Calculated properties

| crystal | space group | method | average volume per atom [Å^3/atom] |
|---|---|---|---|
| monoclinic Au₅Ag | P2/m | PET-MAD-S 1.6 (machine-learned potential) | 18 |